Computed values

BH₃ on unpassivated TiN(100), intact molecule, surface coverage 0.86 nm^-2 by r²SCAN+rVV10 (remark: this method missed its lab check; counts from the monomer, though the vapour can be largely dimers) -> ΔE_ads (negative means binding) -2.53 eV
TaCl₅ on bare C54-phase TiSi₂(001), intact molecule, surface coverage 0.64 nm^-2 by rev-vdW-DF2 (remark: not checked against measurements; the thin slab distorts; the surface is metastable, as it has a lower form; at best metastable, as a reacted form is lower in r2SCAN+rVV10) -> ΔE_ads (negative means binding) -4.85 eV
SiCl4 adsorbed on chlorinated α-Al2O3(0001), with 5.1 terminal Cl and 5.1 bridging OH per nm², intact molecule, surface coverage 0.73 nm^-2 by HSE06-D3//r²SCAN+rVV10 (remark: not checked against measurements) -> ΔE_ads (negative means binding) -0.32 eV
adsorbed CO on Ni/Si-terminated NiSi(111) by r²SCAN+rVV10//rev-vdW-DF2 (remark: the same calculation in rev-vdW-DF2 missed its lab check) -> binding energy to the surface (negative if bound) -1.08 eV, energy of formation from CH₄(g), H₂O(g) and H₂(g) 2.00 eV
Hf(OiPr)4 adsorbed on hydroxylated monoclinic HfO2(-111), with 2.3 terminal OH and 2.3 bridging OH per nm², intact molecule, surface coverage 0.57 nm^-2 by ωB97M-V//r²SCAN+rVV10 (remark: not checked against measurements; counts from the monomer, though the vapour can be largely dimers) -> ΔE_ads (negative means binding) -4.49 eV
SiBr₃N(CH₃)₂ on Si-terminated NbSi₂(101̄2) by rev-vdW-DF2 (remark: this method missed its lab check) -> binding energy to the surface (negative if bound) -0.79 eV, formation energy relative to CH₄(g), NH₃(g), SiH₄(g), HBr(g) and H₂(g) -1.74 eV
CO adsorption on clean Ia-3 Y₂O₃(111), intact molecule, surface coverage 0.52 nm^-2 by r²SCAN+rVV10 -> ΔE_ads (negative means binding) -0.50 eV
CH₃NH₂ on the (101̄1) surface of ruthenium by rev-vdW-DF2 (remark: this method missed its lab check) -> binding energy to the surface (negative if bound) -1.42 eV, energy of formation from CH₄(g), NH₃(g) and H₂(g) -0.39 eV